tetragonal ThSn<sub>2</sub>Te<sub>4</sub> (I-42d, No. 122)
functional: HSE
theoretical band gap: 1.11 eV

LiBiF4 (Pmmn)
functional: HSE
theoretical band gap: 5.99 eV

orthorhombic Rb<sub>2</sub>NiP<sub>2</sub> (Cmcm, No. 63)
functional: GGA-PBE
theoretical band gap: 0.62 eV

tetragonal Cu<sub>2</sub>BeI<sub>4</sub> (I-4, No. 82)
functional: HSE
theoretical band gap: 3.78 eV

orthorhombic monobromosilane (Cmc2<sub>1</sub>, No. 36)
functional: PBE+D3
theoretical band gap: 4.60 eV

trigonal Ga<sub>2</sub>Al<sub>4</sub>O<sub>9</sub> (P-3c1, No. 165), start: r²SCAN
functional: GW (G0W0 from r²SCAN)
theoretical band gap: 7.83 eV

rhombohedral lithium hexachloroniobate (R-3, No. 148)
functional: r²SCAN+rVV10
theoretical band gap: 2.35 eV

orthorhombic Li<sub>2</sub>CdGeS<sub>4</sub> (Pmn2<sub>1</sub>, No. 31)
functional: HSEsol
theoretical band gap: 3.45 eV
expt.: band gap = 3.15 eV